DFT results

Compound; Symmetry; Theory; avg. distance from B to its 3 NNs [Å]; avg. distance from Al to its 3 NNs [Å]
Mg6AlB3S12; Pm; DFT (PBE); 1.842; 2.221
monoclinic Mg6Al3BS12; Pm; DFT (PBE); 1.844; 2.239